Computed values

| Formula | Space group | Case | Functional | Result |
|---|---|---|---|---|
| BaPbAlTaO6 | F-43m | (100) facet | r²SCAN | γ_surf 1.08 J/m^2 |
| In2AlO4F | Pnma | - | the study of doping limits (r2SCAN+rVV10, against HSE06's band edges) | p-type doping limit above the VBM 1.74 eV; n-type dopability limit below the conduction-band minimum (CBM) 0.24 eV |